Simulation summary

reaction Ir(EtCp)(cod)* + O* → Ir(cyclo[CCH2CH2CHCHCH2CH2CH])(EtCp)* + OH* on Ir(111) precovered with 5.0 O per nm², 1.61 nm² cell, cod: 1,5-cyclooctadiene by rev-vdW-DF2 (remark: this method missed its lab check on clean surfaces' barriers; a lower path, on which other bonds change too, may exist; only an estimate, as no saddle converged; the clean surface's cell may differ in width) => ΔE_a,app (covered − clean), with gas-phase reference states 0.16 eV
hydrogen transfer to the surface (SiH3CH3* → SiH2CH3* + H*) on Si-terminated TaSi2(10-12) with an initial Si adatom density of 11.8 nm⁻², 1.53 nm² surface supercell by optB88-vdW//rev-vdW-DF2 (remark: the same calculation in rev-vdW-DF2 missed its lab check on clean surfaces' barriers; it binds differently on the clean surface) => ΔE_a,app (covered − clean), with gas-phase reference states 0.77 eV
reaction Ru(Me-amd)2(CO)2* + O* → Ru(CH3NC(CH3)NCH2)(Me-amd)(CO)2* + OH* on Ru(0001) precovered with 7.5 O per nm², 1.59 nm² cell, Me-amd: N,N'-dimethylacetamidinate by RPBE//rev-vdW-DF2 (remark: the clean surface was searched harder than the layer; the clean surface's cell may differ in width) => ΔE_a,app (covered − clean), with gas-phase reference states 2.77 eV
conversion of adsorbed CH3CH2OH to adsorbed CH3CH2O plus adsorbed hydrogen on Rh(111) covered beforehand by 1.3 hfac per nm², 1.57 nm² cell, hfac: hexafluoroacetylacetonate by RPBE//rev-vdW-DF2 (remark: the clean surface's cell may differ in width) => ΔE_a,app (covered − clean), with gas-phase reference states 0.07 eV
the reaction SiCl* → Cl* + Si* on Si-terminated NiSi2(111) precovered with 15.6 Si per nm², 1.15 nm² cell by optB88-vdW//rev-vdW-DF2 (remark: the same calculation in rev-vdW-DF2 missed its lab check on clean surfaces' barriers; the barrier may be too high, as the path starts above the reactants' lowest state) => ΔE_a,app (covered − clean), with gas-phase reference states 0.86 eV
the reaction AlH3(N(CH3)3)* → AlH2(N(CH3)3)* + H* on Al-terminated RuAl(100) precovered with 2.5 Me-amd per nm², 1.61 nm² cell, Me-amd: N,N'-dimethylacetamidinate by r2SCAN+rVV10//rev-vdW-DF2 (remark: the same calculation in rev-vdW-DF2 missed its lab check on clean surfaces' barriers; the clean surface's cell may differ in width) => ΔE_a,app (covered − clean), with gas-phase reference states 0.44 eV
surface reaction H2O_ads → OH_ads + H_ads on Mo(110) with 8.9 × 10¹⁴ cm⁻² of preadsorbed Cl, 1.12 nm² surface supercell by rev-vdW-DF2 (remark: this method missed its lab check on clean surfaces' barriers; the barrier may be too high, as the path starts above the reactants' lowest state; the layer rearranges into a higher form than its reference, and a lower one may exist; it binds differently on the clean surface) => ΔE_a,app (covered − clean), with gas-phase reference states 1.16 eV
reaction Ti(N(CH3)2)3(Cp)* → Ti(cyclo[CCHCHCHCH])(N(CH3)2)3* + H* on Si-terminated C54-TiSi2(111) precovered with 4.4 I per nm², 1.82 nm² surface supercell by optB88-vdW//rev-vdW-DF2 (remark: the same calculation in rev-vdW-DF2 missed its lab check on clean surfaces' barriers; the layer rearranges into a higher form than its reference, and a lower one may exist; the clean surface was searched harder than the layer; it binds differently on the clean surface) => ΔE_a,app (covered − clean), with gas-phase reference states 0.45 eV
reaction Ti(N(CH3)2)2Cl2* → Ti(CH3NCH2)(N(CH3)2)Cl2* + H* on Al-terminated Al3Ti(110) precovered with 7.1 CH3 per nm², 1.4 nm² surface supercell by rev-vdW-DF2 (remark: this method missed its lab check on clean surfaces' barriers; the layer has a lower arrangement that the search missed; the program warned about an electronic state; the search may have missed a lower arrangement of the layer; the layer is metastable; it binds differently on the clean surface) => ΔE_a,app (covered − clean), with gas-phase reference states 1.98 eV
dissociation of adsorbed NiCl2 into adsorbed NiCl and Cl on Ni/Si-terminated NiSi(111) with 5.2 preadsorbed I atoms per nm², 1.16 nm² surface supercell by r2SCAN+rVV10//rev-vdW-DF2 (remark: the same calculation in rev-vdW-DF2 missed its lab check on clean surfaces' barriers; the barrier may be too high, as the path starts above the reactants' lowest state; the saddle has no imaginary mode on a rigid slab; the layer rearranges into a higher form than its reference, and a lower one may exist; the saddle is mainly another motion than the bond's breaking) => ΔE_a,app (covered − clean), with gas-phase reference states 1.56 eV
SiH3Cl* dissociation into SiH2Cl* and H* on the Si-terminated (112) surface of tetragonal MoSi2 with 6.5 preadsorbed Br atoms per nm², 1.24 nm² surface supercell by RPBE//rev-vdW-DF2 (remark: the layer has a lower arrangement that the search missed; the barrier may be too high, as the path starts above the reactants' lowest state; the surface itself rearranges; the layer rearranges into a higher form than its reference, and a lower one may exist; it binds differently on the clean surface) => ΔE_a,app (covered − clean), with gas-phase reference states 1.50 eV
SiH2I2* → SiH2I* + I* on the Si-terminated NbSi2(10-12) surface with 7.8 CH3O/nm² preadsorbed, 1.53 nm² surface supercell by optB88-vdW//rev-vdW-DF2 (remark: the same calculation in rev-vdW-DF2 missed its lab check on clean surfaces' barriers; the saddle has no imaginary mode on a rigid slab; the surface itself rearranges; the layer rearranges into a higher form than its reference, and a lower one may exist; it binds differently on the clean surface) => ΔE_a,app (covered − clean), with gas-phase reference states 3.86 eV
reaction Si3H8* → SiH3SiH2* + SiH3* on Si-terminated PtSi(011) (axes b < a < c) precovered with 15.8 Si per nm², 1.58 nm² surface supercell by optB88-vdW//rev-vdW-DF2 (remark: the same calculation in rev-vdW-DF2 missed its lab check on clean surfaces' barriers; the search may have missed a lower arrangement of the layer; the clean surface was searched harder than the layer) => ΔE_a,app (covered − clean), with gas-phase reference states 0.28 eV
the reaction Ni(CO)4* → Ni(CO)3* + CO* on Al/Ni-terminated NiAl(110) precovered with 10.7 H per nm², 0.94 nm² cell by optB88-vdW//rev-vdW-DF2 (remark: the same calculation in rev-vdW-DF2 missed its lab check on clean surfaces' barriers; the saddle has no imaginary mode on a rigid slab; the layer rearranges into a higher form than its reference, and a lower one may exist; the clean surface was searched harder than the layer; the clean surface's value is doubtful) => ΔE_a,app (covered − clean), with gas-phase reference states 1.26 eV
the reaction SiH3N(CH3)2* → SiH2N(CH3)2* + H* on Si-terminated CoSi2(111) precovered with 3.4 acac per nm², 1.49 nm² cell, acac: acetylacetonate by RPBE//rev-vdW-DF2 (remark: the layer has a lower arrangement that the search missed; the surface itself rearranges; counts from the reactant's rearranged layer; the top may be too high, as its layer is in a higher form than the reactant's; the clean surface was searched harder than the layer; it binds differently on the clean surface; the clean surface's cell may differ in width; the clean surface's value is doubtful) => ΔE_a,app (covered − clean), with gas-phase reference states 2.56 eV
the reaction H2* → 2 H* on Al-terminated Al3Ta(110) precovered with 15.8 Ta per nm², 1.4 nm² cell by optB88-vdW//rev-vdW-DF2 (remark: the same calculation in rev-vdW-DF2 missed its lab check on clean surfaces' barriers; it binds differently on the clean surface) => ΔE_a,app (covered − clean), with gas-phase reference states -1.29 eV
the reaction Si2H6* → SiH3SiH2* + H* on Si-terminated MnP-type RhSi(011) (axes b < a < c) precovered with 4.4 PF3 per nm², 1.58 nm² cell by r2SCAN+rVV10//rev-vdW-DF2 (remark: the same calculation in rev-vdW-DF2 missed its lab check on clean surfaces' barriers; the clean surface was searched harder than the layer; it binds differently on the clean surface; the top lies below the separated reactants or products) => ΔE_a,app (covered − clean), with gas-phase reference states 0.65 eV
dissociation of adsorbed Cu(hfac)(cod) into adsorbed Cu(cyclo[CCH2CH2CHCHCH2CH2CH])(hfac) and adsorbed H on Al-terminated θ-CuAl2(001) carrying 3.8 preadsorbed CH3 per nm², 1.83 nm² cell, cod: 1,5-cyclooctadiene, hfac: hexafluoroacetylacetonate by optB88-vdW//rev-vdW-DF2 (remark: the same calculation in rev-vdW-DF2 missed its lab check on clean surfaces' barriers; the surface itself rearranges; the search may have missed a lower arrangement of the layer; the barrier may be too low, as DFT didn't follow the whole path; the clean surface was searched harder than the layer; the clean surface's value is doubtful; it binds differently on the clean surface) => ΔE_a,app (covered − clean), with gas-phase reference states -0.48 eV
the reaction Si3H8* → SiH3SiHSiH3* + H* on Si-terminated Mo3Si(110) precovered with 8.9 Si per nm², 1.35 nm² cell by rev-vdW-DF2 (remark: this method missed its lab check on clean surfaces' barriers; the barrier may be too low, as DFT didn't follow the whole path; it binds differently on the clean surface) => ΔE_a,app (covered − clean), with gas-phase reference states 1.39 eV
reaction Si2Cl6* → 2 SiCl3* on Co/Si-terminated CoSi(100) precovered with 1.3 iPr-amd per nm², 1.56 nm² cell, iPr-amd: N,N'-diisopropylacetamidinate by optB88-vdW//rev-vdW-DF2 (remark: the same calculation in rev-vdW-DF2 missed its lab check on clean surfaces' barriers; only an estimate, as no saddle converged; the clean surface's cell may differ in width) => ΔE_a,app (covered − clean), with gas-phase reference states 0.54 eV
the reaction Sc(N(CH3)2)3* → Sc(CH3NCH2)(N(CH3)2)2* + H* on Al/Sc-terminated Al3Sc(111) precovered with 6.9 CH3 per nm², 2.03 nm² cell by RPBE//rev-vdW-DF2 (remark: it binds differently on the clean surface) => ΔE_a,app (covered − clean), with gas-phase reference states 1.64 eV
elementary step Al(CH3)3* → Al(CH3)2* + CH3* on IrAl(110) (Al/Ir termination) precovered with 9.8 F per nm², 1.02 nm² surface supercell by rev-vdW-DF2 (remark: this method missed its lab check on clean surfaces' barriers; the layer has a lower arrangement that the search missed; the surface itself rearranges; the layer rearranges into a higher form than its reference, and a lower one may exist; the search may have missed a lower arrangement of the layer; may include a further rebuilding of the surface; the clean surface was searched harder than the layer; an earlier saddle may be higher; the clean surface's value is doubtful; it binds differently on the clean surface) => ΔE_a,app (covered − clean), with gas-phase reference states -0.60 eV
surface reaction CH3CHCH2(ads) → CH2CHCH2(ads) + H(ads) on Al/Rh-terminated RhAl(110) initially covered with Al(CH3) at 5.9 per nm², 1.01 nm² surface supercell by RPBE//rev-vdW-DF2 (remark: the layer rearranges into a higher form than its reference, and a lower one may exist; it binds differently on the clean surface) => ΔE_a,app (covered − clean), with gas-phase reference states 3.21 eV
reaction Si3H8* + Cl* → SiH3SiH2SiH2* + HCl* on Ni-terminated δ-Ni2Si(100) (axes b < a < c) precovered with 5.7 Cl per nm², 1.05 nm² surface supercell by rev-vdW-DF2 (remark: this method missed its lab check on clean surfaces' barriers; the barrier may be too high, as the path starts above the reactants' lowest state; the layer rearranges into a higher form than its reference, and a lower one may exist; close to its periodic image, so may depend on the cell's size; the clean surface's value is doubtful) => ΔE_a,app (covered − clean), with gas-phase reference states 2.59 eV